DFT results

At the rev-vdW-DF2 level, a neutral Sr antisite on the Mg site (Sr_Mg) (next to 8 Mg, 2 Sr and 2 Zn) in ZnMg4Sr [Pmma] (calculated in a cell of 24 atoms) shows a mean density of states in a window of roughly ±0.4 eV centred on EF of 0.509 states/eV per atom.
At the BEEF-vdW level, Sn substituting for In (site 1 of 3) in Ti6TaIn5 [Cmmm] (10% Sn) shows a mean density of states in a window of roughly ±0.4 eV centred on EF of 0.994 states/eV per atom.
According to DFT-PBEsol, a Pb dopant on a Mg site (Pb_Mg) in Pd9Mg2Ca [P4/mmm] (on 1 of 4 sublattice sites) has a mean density of states in a window of roughly ±0.4 eV centred on EF of 0.801 states/eV per atom.
At the DFT-PBEsol level, Ag substituting for Pt (next to 2 Fe, 7 Pd and 3 Pt) in Fe2Pt5Pd5 [C2/m] (1 in 15) shows a mean density of states in a window of roughly ±0.4 eV centred on EF of 0.958 states/eV per atom, a spin polarization around the Fermi energy of -11.85 %, a net spin magnetisation per cell of 26.43 μB and a maximum spin magnetic moment on a single atom of 3.259 μB.
At the DFT (LDA) level, La6Cu3Zn11InGa9 [P2] (remark: doubtful: the average over energy may be far from the value at the Fermi level itself, and can even change the other way) shows a mean density of states in a window of roughly ±0.4 eV centred on EF of 0.416 states/eV per atom.
At the DFT (LDA) level, a neutral Sn vacancy (site 2 of 2) in SnSi3 [P3m1] (32-atom cell) (remark: doubtful: a label or description may not fit the structure that was computed) shows a mean density of states in a window of roughly ±0.4 eV centred on EF of 0.145 states/eV per atom.
According to DFT (LDA), L12 Rh3Ti has a mean density of states in a window of roughly ±0.4 eV centred on EF of 0.852 states/eV per atom.
According to DFT-r2SCAN, a neutral Nb antisite on the Mo site (Nb_Mo) in MoNbSe4 [R3m] (calculated in a cell of 24 atoms) has a mean density of states in a window of roughly ±0.4 eV centred on EF of 0.540 states/eV per atom.
At the N12 level, AlCo7 [Fm-3m] shows a mean density of states in a window of roughly ±0.4 eV centred on EF of 1.416 states/eV per atom, a spin polarization around the Fermi energy of -57.07 % and a maximum spin magnetic moment on a single atom of 1.454 μB.
According to GAM, PtSc6Se2 [P-62m] has a mean density of states in a window of roughly ±0.4 eV centred on EF of 1.039 states/eV per atom.
At the DFT-r2SCAN level, an Al dopant on a Ga site (Al_Ga) in Ga2IrCr [Fm-3m] (on 1 of 16 sublattice sites) shows a mean density of states in a window of roughly ±0.4 eV centred on EF of 0.372 states/eV per atom, a spin polarization around the Fermi energy of 55.80 %, a net spin magnetisation per cell of 26.55 μB and a maximum spin magnetic moment on a single atom of 3.378 μB.
At the DFT-HSE06 level, a neutral Mg vacancy (V_Mg) in Ag4Y3Mg [P4/mmm] (calculated in a cell of 32 atoms) shows a mean density of states in a window of roughly ±0.4 eV centred on EF of 0.607 states/eV per atom.